First-principles data

Ba2MoN3 (P-1) was studied in DFT-r2SCAN, where its bulk modulus K equals 78 GPa.

SrRh6SiBi3 (P-6m2, no. 187) was studied in DFT-r2SCAN, where its bulk modulus K equals 140 GPa.